transition-state theory on r²SCAN+rVV10 (no better than guessing on published processes) run on clean Ru(0001) compared with amorphous Al2O3 with an OH density of 7.2 nm⁻², initial uptake of trimethylaluminium after the inhibitor acetic acid (100 Pa; a layer with a one-molecule gap in each cell wherever it stays), precursor at 10 Pa (remark: this method missed its lab check on sticking probabilities; first steps on ideal surfaces, not a film's selectivity; one patch of a glass that a learned potential made; the slab has a lower form; this approach missed its lab check on selectivity; uptake on Al2O3 is rough; uptake on Ru(0001) is rough) finished: log10 of the uptake rate on Ru(0001) over that on Al2O3 (250 °C) = 2.3, log10 of the uptake rate on Ru(0001) over that on Al2O3 (350 °C) = 2.2
a collision-limit estimate on r²SCAN-D4//PBE0-D3(BJ) run on the gas-phase reaction SbCl2(NH2) → SbCl2 + NH2 (remark: not checked against measurements) finished: log10 of an upper bound on the high-pressure rate constant in s⁻¹ (200 °C) = -11.8, log10 of an upper bound on the high-pressure rate constant in s⁻¹ (300 °C) = -6.7, log10 of an upper bound on the high-pressure rate constant in s⁻¹ (400 °C) = -3.1
r²SCAN run on amorphous InGaZnO4 generated with a cooling rate of 270 K/ps, In atom (neighbours O at 2.05, 2.14, 2.17, 2.22 and 2.27 Å; nearest metal In at 3.22 Å; 4.26 Å from the defect) at an O vacancy (charge +1; the missing O was bonded to 3 In and 1 Ga; nearest metals In at 1.5 Å, In at 2.1 Å, In at 2.4 Å, Ga at 2.8 Å and In at 3.6 Å) (remark: a learned potential made the glass; this form is never the stable one in HSE06) finished: net s spin on the atom (in its PAW sphere) = 0.006 electrons, net p spin on the atom (in its PAW sphere) = 0.003 electrons, net d spin on the atom (in its PAW sphere) = 0.001 electrons
r²SCAN+rVV10 run on one Ar atom on free-standing monolayer h-BN with a divacancy (remark: r2SCAN+rVV10 missed its lab check on the few such cases measured; bonds of the sheet break open) finished: energy relative to the free gas (at the transition state for passing through) = 2.68 eV, barrier to pass through the sheet from its physisorption well = 2.78 eV
vdW-DF2 run on Ru(η5-C5H5)2 adsorbed on clean W(110), coverage 0.88 per nm², intact (remark: the same calculation in r2SCAN+rVV10 missed its lab check; partly dissociated, with a bond stretched by over 18%) finished: adsorption energy (negative if bound) = -2.23 eV
HISS run on C (Fd-3m, no. 227), H interstitial defect, net spin 1 μB at charge 0 and 0 μB at charge -1 (remark: such values missed their lab check) finished: vertical emission energy if radiative (electron capture at charge 0) = 1.44 eV, vertical photoionization energy (electron release from charge -1) = 1.70 eV, vertical emission energy if radiative (hole capture at charge -1) = 4.32 eV, vertical photoionization energy (hole release from charge 0) = 4.58 eV
r²SCAN ΔSCF on r²SCAN+rVV10 geometries run on gaseous diisopropyltellurium (Te(iPr)2), C atom (bonded to H, 2 C and Te; one of 2 alike), isolated molecule (remark: its lab check passed, but lacked some of these elements) finished: core-level C 1s binding energy (from the vacuum level, calibrated to one measured line) = 290.48 eV, core-level C 1s binding-energy shift (relative to C bonded to 4 H in gaseous CH4) = -0.36 eV, initial-state part of the C 1s shift (relative to C bonded to 4 H in gaseous CH4) = 1.38 eV, final-state (screening) part of the C 1s shift (relative to C bonded to 4 H in gaseous CH4) = -1.74 eV
rev-vdW-DF2 on r²SCAN+rVV10 geometries run on single Ni adatom on suspended graphene with one C vacancy, biaxially stretched by 2% (remark: the same calculation in r2SCAN+rVV10 missed its lab check) finished: binding energy (at its deepest site, against the free atom, positive if bound) = 7.28 eV, energy relative to the free atom (at the transition state for passing through) = -5.75 eV, energy relative to an adatom on the pristine sheet (at its deepest site) = -5.56 eV, energy relative to an adatom on the pristine sheet (at the transition state for passing through) = -4.03 eV
scalar-relativistic PBE0 run on isolated neutral H–Rh diatomic system, lowest electronic state found, spin-unrestricted (remark: unlike r2SCAN's) finished: net number of unpaired spins (0.3 Å apart) = 0.00
transition-state theory with Eckart tunneling on PBE0-D3(BJ)//ωB97X-D3(BJ) run on the gas-phase silylation PtCl2(CO)2 + Si2H6 → Pt(SiH3)Cl(CO)2 + SiH3Cl (remark: not checked against measurements; a far lower saddle may exist) finished: log10 of the rate constant in cm³ molecule⁻¹ s⁻¹ (100 °C, high-pressure limit) = -29.9, log10 of the rate constant in cm³ molecule⁻¹ s⁻¹ (200 °C, high-pressure limit) = -26.7, log10 of the rate constant in cm³ molecule⁻¹ s⁻¹ (300 °C, high-pressure limit) = -24.5, log10 of the rate constant in cm³ molecule⁻¹ s⁻¹ (400 °C, high-pressure limit) = -23.0
HSE06-D3(BJ)//r²SCAN+rVV10 run on Si(110):H (1 H per top Si), etch step (*Si)(*SiH)2SiH + HF(g) → (*Si)(*SiH)2SiF + H2(g) (HF replacing H), 1.25 nm² cell (remark: r2SCAN+rVV10 missed its lab check on barriers) finished: activation barrier (from the adsorbed state) = 1.50 eV, transition-state energy (relative to the separated reactants) = 1.38 eV, reverse barrier (from the adsorbed products) = 2.25 eV
HSE06 (partly with r²SCAN force constants) + T-matrix and Boltzmann transport run on B3 AlSb, Ni interstitial defect, neutral, 1e20 defects/cm³ (remark: the same calculation in r2SCAN missed its lab check) finished: lattice thermal conductivity at 300 K (with only the defect's force-constant change, as if it had no mass) = 39.1 W/(m K)
CCSD(T)//ωB97X-D3(BJ) run on dissociative electron capture by CH2FCF2 in the gas phase giving CF2 + CH2F⁻, parent molecule: 1,1,2-trifluoroethyl radical (remark: not checked against measurements) finished: thermochemical threshold energy at 0 K = 2.15 eV
ωB97M(2)//PBE0-D3(BJ) run on gas-phase reaction TaCl4(NHMe) → TaCl4 + NHMe (remark: not checked against measurements) finished: bond dissociation enthalpy at 298 K = 338.7 kJ/mol
rev-vdW-DF2 run on cyclo[C(C(C)(CH))CCC(CH3)(O)CHCH]/Ru(10-11) adsorption system (remark: this method missed its lab check) finished: formation energy (against CH4(g), H2O(g) and H2(g)) = 9.43 eV
ωB97X-D3(BJ) run on gaseous Sb(OH)2, name: dihydroxoantimony finished: Hirshfeld charge on the Sb atom = 0.41 e, Hirshfeld charge on each hydroxo ligand = -0.20 e, Hirshfeld spin population on the Sb atom = 0.86, Hirshfeld spin population on each hydroxo ligand = 0.07
HSE run on ZrO2 (Pca21, no. 29), Si interstitial defect (remark: a lower state may be missing; the host's gap may be too narrow; this method missed its lab check) finished: transition level above valence band (+4/+2) = 4.07 eV, transition level below conduction band (+4/+2) = 1.46 eV
r²SCAN run on amorphous Ga-Zn-O with Ga:Zn = 1:1, O atom (neighbours Ga at 1.85 Å (which has 4 O), Ga at 1.87 Å (4 O), Zn at 2.00 Å (3 O), Zn at 2.43 Å (4 O); 3.48 Å from the defect) at an O vacancy (charge 0; the missing O was bonded to 2 Ga and 1 Zn; nearest metals Ga at 1.4 Å, Zn at 1.8 Å, Ga at 2.1 Å, Ga at 3.3 Å and Zn at 3.3 Å) (remark: not checked against measurements; a learned potential made the glass; with the core hole its sign may differ) finished: initial-state O 1s binding-energy shift (relative to its element's mean in the defect-free film) = 0.23 eV, initial-state O 1s binding-energy shift (relative to the same atom without the defect) = -0.58 eV
HSE06 on r²SCAN+rVV10 geometries run on freestanding HfO2 membrane with (011) faces and 5 cation layers, derived from the centrosymmetric Pbcn polymorph, indexed on a 4.9 × 5.7 × 5.2 Å cell, bare (remark: this method missed its lab check; it may have no barrier to the lower form; only metastable; the k-mesh can miss a band edge) finished: ionisation energy (from the bulk band edge, mean of both faces) = 7.57 eV
r²SCAN+rVV10 run on m-Hf0.5Zr0.5O2 (-101) slab in vacuum (P21/c, 8 cation layers), Hf and Zr in alternate planes, with 3 × (O added as a peroxide) on each face per 35 Å² cell (remark: not checked against measurements) finished: surface energy (mean of both faces, relative to the crystal and free O2 at 0 K) = 2.31 J/m², energy relative to the bulk monoclinic (P21/c) phase and free O2 at 0 K = 631.5 meV per cation, energy change from the bare film (per O added as a peroxide, taking up O2, negative if favorable) = 0.426 eV, magnitude of the difference between its faces' vacuum levels = 0.00 eV, change in ionisation energy from the bare film (from the bulk band edge, mean of both faces) = 1.77 eV
r²SCAN on r²SCAN+rVV10 geometries run on fluorosilicate glass (SiOF) with 7% F (modelled as Si36F8O68), one NH3 molecule, at one cell's lowest site, centred 2.38 Å from the nearest atom of the undisturbed glass, closest contact N to Si 2.05 Å (remark: not checked against measurements; the glass is a bond-switching model) finished: solution energy (from the free gas, negative if bound) = -0.41 eV
LAK run on InTi2C (P63/mmc, no. 194), r2SCAN structure finished: ballistic conductance per area (across the (0001) plane) = 0.138 ×10¹⁵ S/m², ballistic conductance per area (across the (10-10) plane) = 0.471 ×10¹⁵ S/m², ballistic conductance per area (across the (11-20) plane) = 0.442 ×10¹⁵ S/m², ballistic conductance per area (across the (10-11) plane) = 0.466 ×10¹⁵ S/m²
rev-vdW-DF2//r²SCAN+rVV10 run on clean TiN(100), reaction [C5H7O2]* + Ru(C6H6)(chd) → [C5H7O2]Ru(C6H6)* + chd (Ru(C6H6)(chd) = (benzene)(1,3-cyclohexadiene)ruthenium) at a full inhibitor layer of acetylacetone (enol) (bound by Hacac → C5H7O2* + ½ H2; 3.4 per nm²), less one molecule per cell,, 1.78 nm² cell (remark: not checked against measurements) finished: reaction energy (from the separated reactants to the adsorbed products) = 1.07 eV
HSE06 on r²SCAN geometries (VASP) run on SiC (P63mc, no. 186), substitutional P on the C site at the (4,1) stacking fault on the (0001) plane, 4H polytype, Zhdanov numbers counted towards the Si face, charge +1, relative to its cubic site in the bulk on the polar fault's lower-energy side (remark: not checked against measurements; uncertain by about 0.005 eV from the potential step across the fault) finished: site energy (0.3 Å from the fault's middle towards the anion face, in cubic stacking) = 0.101 eV, site energy (2.2 Å from the fault's middle towards the cation face, in cubic stacking) = 0.163 eV, site energy (2.8 Å from the fault's middle towards the anion face, in cubic stacking) = 0.003 eV